DFT results

At the r²SCAN ΔSCF on r²SCAN+rVV10 geometries level, a surface Rh atom (bonded to 9 Rh, and to C and Al of the adsorbate; 0.2 Å above the adsorbate-free surface's top heavy atom) beside reacted AlMe2Cl (split into CH3AlCl (on Rh) and CH3 (on Rh)) on pristine Rh(111) (coverage 1.01 per nm²) (remark: its lab check passed, but had no case like this; other products may be lower) shows an EB(Rh 3d5/2) (EF = 0, calibrated to one experimental line) of 307.17 eV, a ΔBE(Rh 3d5/2) vs. the substrate peak of -0.05 eV, an initial-state contribution to the Rh 3d5/2 core-level shift relative to the substrate peak of -0.32 eV and a final-state relaxation term in BE(Rh 3d5/2) − BE(substrate Rh 3d5/2) of 0.27 eV.

According to r²SCAN, Ru replacing Al at the coincidence heterointerface of RuAl(110) and the Ti-terminated (111) face of TiN (one antisite atom per 1.64 nm², matched at 13:21 surface cells, rotated by 11.3°, TiN strained by 1.7% and -1.2%) (remark: not checked against measurements; an idealized interface, with no sites tried inside the TiN; the conductor would break within itself first) has a free-surface segregation energy from a substitutional site in bulk RuAl (negative if bound) (antisite atom on the TiN fracture surface) of 1.36 eV.

According to PBEsol, the band of the Si-Br stretch of Br bonded to Si (mixed with the motion of the slab's own bonds; 8 modes per cell) on 2×1-reconstructed (100) face of silicon with one bromine atom chemisorbed on every dimer atom (1.2 nm² cell) (remark: not checked against measurements; less sure, as it couples to atoms that were held; rough, from few k-points) has a sum of the two in-plane components of the infrared intensity per cell of 86 km/mol.

At the r²SCAN level, interstitial B (Bᵢ) in α-quartz silicon dioxide [P3₂21, no. 154] (charge -1, C1 symmetry, local vibrational mode: the 2nd highest of 2, an asymmetric Si-B-Si stretch, in a phonon gap) (remark: its lab check passed, but had no case like this) shows a change in harmonic wavenumber when the defect's boron-11 atom is replaced by boron-10 of 31.0 1/cm.

According to r²SCAN ΔSCF on r²SCAN+rVV10 geometries, a Cl atom (bonded to 3 Ru of the surface) of the adsorbed product of the step MoCl5 → MoCl4* + Cl* on pristine Ru(0001) (coverage 0.99 per nm²) (remark: its lab check passed, but had no case like this; the product may have lower forms) has an EB(Cl 2p3/2) (EF = 0, calibrated to one experimental line) of 198.76 eV.

At the r²SCAN level, an In atom (bonded to 5 O at 2.09 to 2.19 Å) in amorphous InGaZnO4 (cooled at 270 K/ps) (defect-free, quenched sample 7) (remark: such values missed their lab check, which had only other elements; a learned potential made the glass) shows a ¹¹⁵In NMR quadrupolar coupling parameter C_Q of 219 MHz and an asymmetry parameter of the nuclear quadrupole interaction of 0.70.

At the PBEsol ΔSCF on r²SCAN+rVV10 geometries level, an O atom (in O2; bonded to O, and to N of the surface) of reacted O2 (split into O (on N) and O (on Si)) on amorphous Si₃N₄ with NH₂ and NH surface densities of 4.3 and 4.3 nm⁻², respectively (coverage 0.86 per nm²) (remark: its lab check passed, but had no case like this; one small patch, and a learned potential made the glass; the surface is metastable, as it has a lower form; other products may be lower; less sure, as electrons probably drifted into a level that the hole pulls down) shows an O 1s binding energy (referenced to the vacuum level of the adsorbate-free surface, calibrated to one measured line) of 537.09 eV.

At the transition-state theory on r²SCAN+rVV10 level, one He atom in fluorosilicate glass (SiOF) with 7 atomic percent fluorine (model composition Si₃₆F₈O₆₈) (remark: not checked against measurements; the glass is a bond-switching model; uncertain by an order of magnitude or more; a real film may be far more permeable) shows a log10 of the permeability coefficient in mol/(m·s·Pa) at infinite dilution and 25 °C, median over 5 simulation cells of -15.8, a log10 of the permeability coefficient in mol/(m·s·Pa) at infinite dilution and 200 °C, median over 5 simulation cells of -14.7, a log10 of the permeability coefficient in mol/(m·s·Pa) at infinite dilution and 400 °C, median over 5 simulation cells of -14.2 and a log10 of the permeability coefficient in mol/(m·s·Pa) at infinite dilution and 900 °C, median over 5 simulation cells of -13.6.

According to RPBE + Boltzmann transport, Ni5Al3 [Cmmm] (with the a axis shorter than b) (remark: the same calculation in r2SCAN missed its lab check) has a phonon-limited electrical resistivity along a at 295 K of 13.2 μΩ cm, an electron-phonon resistivity at 295 K along [010] of 20.3 μΩ cm, an electron-phonon resistivity at 295 K along [001] of 12.7 μΩ cm and a ρph,avg at 295 K (average over directions) of 14.8 μΩ cm.

At the RPBE on rescaled r²SCAN geometries level, a free-standing 0.64 nm thick (001) film of titanium trialuminide [I4/mmm, no. 139] (D022 structure, 3 atomic layers, both faces Al-terminated, 300 K, current along [010]) (remark: not checked against measurements) shows a Sharvin conductance per unit width of 4.97 G₀/nm, a specific ballistic conductance Gb/A of 0.592 ×10¹⁵ S/m², a conductance per unit cross section relative to bulk in the ballistic limit of 1.10 and a fraction of bulk conductivity at the same constant scattering time of 1.05.

According to transition-state theory on HSE06-D3(BJ)//r²SCAN+rVV10, the reaction O-H* + HfCp(OMe)3 → O-Hf(OMe)3* + CpH (HfCp(OMe)3 = (cyclopentadienyl)trimethoxohafnium) at a full inhibitor layer of bis(dimethylamino)dimethylsilane (bound by SiMe2(NMe2)2 + H* → SiC4H12N* + C2H7N; 1.7 per nm²) on amorphous HfO₂ with 6.7 OH per 100 Å² of surface (1.19 nm² cell, gas at 10 Pa) (remark: not checked against measurements; one patch of a glass that a learned potential made; with estimated vibrations) has a log10 of the net rate per site in s⁻¹ at 150 °C, ignoring competing reactions of -10.3, a log10 of the net rate per site in s⁻¹ at 250 °C, ignoring competing reactions of -9.8 and a log10 of the net rate per site in s⁻¹ at 350 °C, ignoring competing reactions of -9.5.

According to PBEsol ΔSCF on r²SCAN+rVV10 geometries, a C atom (in C5H7O2; bonded to H and 2 C) of reacted acetylacetone (enol) (split into C5H7O2 (on Zn) and H (on O)) on hydroxylated wurtzite ZnO(0001) (5.6 bridging OH/nm²) (coverage 0.92 per nm²) (remark: not checked against measurements; the slab has an unscreened polarization field; other products may be lower) has a C 1s core-level shift (CLS) referenced to the C with H and 2 C as bonded neighbors in an isolated Hacac molecule of -2.35 eV.